DFT results

Within r²SCAN, an O atom (bonded to 2 In and 2 Ga; 3.99 Å from the defect) at an O vacancy holding two H (charge +2; as one H on metal and a hydroxyl; the missing O was bonded to 2 In and 1 Zn; nearest metals In at 2.0 Å, In at 2.3 Å, Zn at 2.7 Å, Ga at 3.4 Å and Ga at 3.6 Å) in InGaZnO4 in the amorphous phase (remark: such values missed their lab check; a learned potential made the glass; the structure isn't a minimum in HSE06) is found to have a ¹⁷O C_Q of -1.66 MHz and an asymmetry parameter of the nuclear quadrupole interaction of 0.54.